| Compound | Space group | Theory | Computed smallest direct gap [eV] |
|---|---|---|---|
| Y<sub>6</sub>PuO<sub>12</sub> | #148 | DFT-HSE06 | 2.78 |